Crystal	Theory	Remark	Barrier for replacement of a surface-layer atom by the adatom (exchange process) [eV]
Ir/Cu(110) (single adatom, 3% biaxial compression)	RPBE	not checked against measurements; the adatom is metastable, as it's lower once it enters or rearranges the surface; the adatom is partly embedded, or the surface buckles under it	0.083